DD-PBE0 on HSE06 geometries gives Zn<sub>Ga</sub> in wurtzite GaN (Q = 0, S = 1/2, point group ~Cs) a combined contribution of all gallium atoms to the net spin magnetisation of -0.03 electrons, a combined contribution of all nitrogen atoms to the net spin magnetisation of 0.99 electrons and a combined contribution of all zinc atoms to the net spin magnetisation of 0.03 electrons.

DD-PBE0 on HSE06 geometries gives Se<sub>O</sub> in InGaZnO<sub>4</sub> (P2/m) (row-ordered Ga/Zn, charge state +3, S = 1/2, at the O site (1 Ga + 3 In, average distance 2.15 Å), approximately C1 symmetry) (remark: this charge is never the stable one) a combined contribution of all gallium atoms to the net spin magnetisation of 0.02 electrons, a combined contribution of all indium atoms to the net spin magnetisation of 0.04 electrons, a combined contribution of all oxygen atoms to the net spin magnetisation of 0.48 electrons, a combined contribution of all selenium atoms to the net spin magnetisation of 0.46 electrons and a combined contribution of all zinc atoms to the net spin magnetisation of 0.00 electrons.

PBEsol on HSE06 geometries predicts that the (N<sub>O</sub> + Va<sub>O</sub>) complex in beta-Ga<sub>2</sub>O<sub>3</sub> (C2/m) (S = 1/2 center of charge +2 and roughly C1 symmetry, on one O site coordinated by 4 Ga at 2.01 Å on average and another by 3 Ga at 1.87 Å on average) has a combined contribution of all gallium atoms to the net spin magnetisation of 0.00 electrons, a combined contribution of all nitrogen atoms to the net spin magnetisation of 0.79 electrons and a combined contribution of all oxygen atoms to the net spin magnetisation of 0.21 electrons.